Computed values

RhSb3Se6S2 (space group C2/m); HSE06+D3(BJ) (remark: doubtful: it includes the strain energy of another functional's geometry); mixing energy relative to RhSb3S8 and RhSb3Se8 in the R-3m structure 3.576 meV per atom
RhSb3Se3S5 (space group Cm); LAK (remark: doubtful: it includes the strain energy of another functional's geometry); mixing energy relative to RhSb3S8 and RhSb3Se8 in the R-3m structure 5.964 meV per atom